DFT results

When the second transition state in the aqueous cleavage of the Ge-Ge bond of Ge(GeH3)3-GeH3 (a cluster model of germanium) by water (3 further explicit waters, in pure water, direct path with no adduct; at this point: H transfer) is calculated with B3LYP-D4/C-PCM, the length of the Ge–Ge bond to the leaving group is 4.189 Å and the magnitude of the unstable-mode frequency is 586 cm⁻¹.
We ran B3LYP-D4/C-PCM on the intermediate in the aqueous cleavage of the Ge-Ge bond of GeH2(GeH3)-GeH3 (a cluster model of germanium) by water (helped by ethylenediamine) (3 further explicit waters, etchant at 1 mol/L, direct path with no adduct; at this point: with the bond broken and a new group on the center) and found that its length of the Ge–Ge bond to the leaving group is 4.483 Å, its length of the new Ge-O bond is 1.840 Å and its ∠(new ligand–central atom–leaving group) is 41 deg.
We ran B3LYP-D4/C-PCM on the transition state in the aqueous cleavage of the Ge-Ge bond of Ge(GeH3)3-GeH3 (a cluster model of germanium) by HF (3 further explicit waters, etchant at 1 mol/L, direct path with no adduct; at this point: Ge-F forms, Ge-Ge breaks and 4 H transfers) and found that its length of the Ge–Ge bond to the leaving group is 3.535 Å, its magnitude of the unstable-mode frequency is 424 cm⁻¹, its r(Ge–F, forming) is 1.886 Å and its angle between the forming bond and the leaving-group bond is 178 deg.
We ran B3LYP-D4/C-PCM on the third intermediate in the aqueous cleavage of the Ge-Ge bond of GeHF2-GeH3 (a cluster model of germanium) by HF2⁻ (3 further explicit waters, etchant at 1 mol/L, associative path; at this point: with the bond broken and a new group on the center) and found that its length of the Ge–Ge bond to the leaving group is 4.253 Å.
We ran B3LYP-D4/C-PCM on the transition state in the aqueous oxidation of the Ge-Ge bond of GeH(GeH3)(SiH3)-GeH3 (a cluster model of SiGe) by HO2⁻ (3 further explicit waters, etchant at 1 mol/L, one-step oxidation; at this point: 2 Ge-O bonds form, Ge-Ge breaks and O-O breaks) and found that its length of the Ge–Ge bond to the leaving group is 2.596 Å, its magnitude of the unstable-mode frequency is 534 cm⁻¹, its r(Ge–O, forming) is 2.453 Å and its angle between the forming bond and the leaving-group bond is 48 deg.
When the third transition state in the aqueous cleavage of the Ge-Ge bond of Ge(GeH3)(OH)2-GeH3 (a cluster model of germanium) by water (3 further explicit waters, in pure water, associative path; at this point: 2 H transfers) is calculated with B3LYP-D4/C-PCM, the length of the Ge–Ge bond to the leaving group is 4.191 Å and the magnitude of the unstable-mode frequency is 185 cm⁻¹.
We ran B3LYP-D4/C-PCM on the third transition state in the aqueous cleavage of the Ge-Ge bond of GeH2(OH)-GeH3 (a cluster model of germanium) by OH⁻ (3 further explicit waters, etchant at 1 mol/L, associative path; at this point: H transfer) and found that its length of the Ge–Ge bond to the leaving group is 4.176 Å and its magnitude of the unstable-mode frequency is 1338 cm⁻¹.
We ran B3LYP-D4/C-PCM on the second transition state in the aqueous cleavage of the Ge-Ge bond of Ge(SiH3)2(OH)-GeH3 (a cluster model of SiGe) by water (3 further explicit waters, in pure water, associative path; at this point: Ge-Ge breaks) and found that its length of the Ge–Ge bond to the leaving group is 3.753 Å and its magnitude of the unstable-mode frequency is 40 cm⁻¹.
When the first intermediate in the aqueous cleavage of the Ge-Ge bond of GeH2F-GeH3 (a cluster model of germanium) by OH⁻ (3 further explicit waters, etchant at 1 mol/L, associative path; at this point: adduct) is calculated with B3LYP-D4/C-PCM, the length of the Ge–Ge bond to the leaving group is 2.432 Å, the length of the new Ge-O bond is 1.954 Å and the ∠(new ligand–central atom–leaving group) is 98 deg.
We ran B3LYP-D4/C-PCM on the second transition state in the aqueous cleavage of the Ge-Ge bond of GeH(GeH3)(OH)-GeH3 (a cluster model of germanium) by OH⁻ (3 further explicit waters, etchant at 1 mol/L, associative path; at this point: Ge-Ge breaks) and found that its length of the Ge–Ge bond to the leaving group is 3.112 Å and its magnitude of the unstable-mode frequency is 55 cm⁻¹.
We ran B3LYP-D4/C-PCM on the second intermediate in the aqueous cleavage of the Ge-Ge bond of Ge(GeH3)(OH)2-GeH3 (a cluster model of germanium) by water (3 further explicit waters, in pure water, associative path; at this point: with the bond broken and a new group on the center) and found that its length of the Ge–Ge bond to the leaving group is 4.181 Å.
When the first transition state in the aqueous cleavage of the Ge-Ge bond of Ge(GeH3)2(OH)-GeH3 (a cluster model of germanium) by HF (3 further explicit waters, etchant at 1 mol/L, direct path with no adduct; at this point: Ge-F forms, Ge-Ge breaks and 2 H transfers) is calculated with B3LYP-D4/C-PCM, the length of the Ge–Ge bond to the leaving group is 3.749 Å, the magnitude of the unstable-mode frequency is 44 cm⁻¹, the r(Ge–F, forming) is 1.835 Å and the angle between the forming bond and the leaving-group bond is 154 deg.
We ran B3LYP-D4/C-PCM on the intermediate in the aqueous cleavage of the Ge-Ge bond of GeH2F-GeH3 (a cluster model of germanium) by F⁻ (3 further explicit waters, etchant at 1 mol/L, direct path with no adduct; at this point: with the bond broken and a new group on the center) and found that its length of the Ge–Ge bond to the leaving group is 4.660 Å, its length of the new Ge-O bond is 2.143 Å and its ∠(new ligand–central atom–leaving group) is 41 deg.
We ran B3LYP-D4/C-PCM on the first intermediate in the aqueous cleavage of the Ge-Ge bond of GeH(GeH3)F-GeH3 (a cluster model of germanium) by HF (3 further explicit waters, etchant at 1 mol/L, associative path; at this point: adduct) and found that its length of the Ge–Ge bond to the leaving group is 2.436 Å.
We ran B3LYP-D4/C-PCM on the transition state in the aqueous cleavage of the Ge-Ge bond of GeH2(GeH3)-GeH3 (a cluster model of germanium) by HF (3 further explicit waters, etchant at 1 mol/L, direct path with no adduct; at this point: Ge-F forms, Ge-Ge breaks and 4 H transfers) and found that its length of the Ge–Ge bond to the leaving group is 3.391 Å, its magnitude of the unstable-mode frequency is 612 cm⁻¹, its r(Ge–F, forming) is 1.862 Å and its angle between the forming bond and the leaving-group bond is 174 deg.
When the second transition state in the aqueous oxidation of the Ge-Ge bond of Ge(GeH3)(OH)2-GeH3 (a cluster model of germanium) by peracetic acid with HF (3 further explicit waters, etchant at 1 mol/L, its parts already together, multistep oxidation; at this point: 2 Ge-O bonds form, Ge-Ge breaks and O-O breaks) is calculated with B3LYP-D4/C-PCM, the length of the Ge–Ge bond to the leaving group is 2.575 Å, the magnitude of the unstable-mode frequency is 492 cm⁻¹, the r(Ge–O, forming) is 3.251 Å and the angle between the forming bond and the leaving-group bond is 89 deg.
When the third transition state in the aqueous cleavage of the Ge-Ge bond of GeH(GeH3)(OH)-GeH3 (a cluster model of germanium) by OH⁻ (3 further explicit waters, etchant at 1 mol/L, associative path; at this point: H transfer) is calculated with B3LYP-D4/C-PCM, the length of the Ge–Ge bond to the leaving group is 4.181 Å and the magnitude of the unstable-mode frequency is 1321 cm⁻¹.
When the first transition state in the aqueous oxidation of the Ge-Ge bond of GeH(SiH3)2-GeH3 (a cluster model of SiGe) by HO2⁻ (3 further explicit waters, etchant at 1 mol/L, multistep oxidation; at this point: Ge-O forms and Ge-Ge breaks) is calculated with B3LYP-D4/C-PCM, the length of the Ge–Ge bond to the leaving group is 3.734 Å and the magnitude of the unstable-mode frequency is 33 cm⁻¹.
We ran B3LYP-D4/C-PCM on the first transition state in the aqueous cleavage of the Ge-Ge bond of GeH2(GeH3)-GeH3 (a cluster model of germanium) by H3PO4 (3 further explicit waters, etchant at 1 mol/L, direct path with no adduct; at this point: Ge-O forms, Ge-Ge breaks and H transfer) and found that its length of the Ge–Ge bond to the leaving group is 3.558 Å, its magnitude of the unstable-mode frequency is 109 cm⁻¹, its r(Ge–O, forming) is 1.915 Å and its angle between the forming bond and the leaving-group bond is 166 deg.
When the third transition state in the aqueous cleavage of the Ge-Ge bond of Ge(OH)3-GeH3 (a cluster model of germanium) by water (3 further explicit waters, in pure water, associative path; at this point: 2 H transfers) is calculated with B3LYP-D4/C-PCM, the length of the Ge–Ge bond to the leaving group is 4.111 Å and the magnitude of the unstable-mode frequency is 1296 cm⁻¹.
When the second transition state in the aqueous cleavage of the Ge-Ge bond of GeH(GeH3)(OH)-GeH3 (a cluster model of germanium) by water (3 further explicit waters, in pure water, direct path with no adduct; at this point: H transfer) is calculated with B3LYP-D4/C-PCM, the length of the Ge–Ge bond to the leaving group is 4.167 Å and the magnitude of the unstable-mode frequency is 627 cm⁻¹.
When the transition state in the aqueous oxidation of the Ge-Ge bond of Ge(GeH3)2(OH)-GeH3 (a cluster model of germanium) by peracetic acid (3 further explicit waters, etchant at 1 mol/L, one-step oxidation; at this point: 3 Ge-O bonds form, Ge-Ge breaks and O-O breaks) is calculated with B3LYP-D4/C-PCM, the length of the Ge–Ge bond to the leaving group is 2.607 Å, the magnitude of the unstable-mode frequency is 531 cm⁻¹, the r(Ge–O, forming) is 2.333 Å and the angle between the forming bond and the leaving-group bond is 58 deg.
We ran B3LYP-D4/C-PCM on the second transition state in the aqueous cleavage of the Ge-Ge bond of Ge(SiH3)2(OH)-GeH3 (a cluster model of SiGe) by F⁻ (3 further explicit waters, etchant at 1 mol/L, direct path with no adduct; at this point: H transfer) and found that its length of the Ge–Ge bond to the leaving group is 4.121 Å and its magnitude of the unstable-mode frequency is 1391 cm⁻¹.
We ran B3LYP-D4/C-PCM on the intermediate in the aqueous oxidation of the Ge-Ge bond of Ge(GeH3)F2-GeH3 (a cluster model of germanium) by peracetic acid (3 further explicit waters, etchant at 1 mol/L, multistep oxidation; at this point: adduct) and found that its length of the Ge–Ge bond to the leaving group is 2.450 Å, its length of the new Ge-O bond is 2.141 Å and its ∠(new ligand–central atom–leaving group) is 86 deg.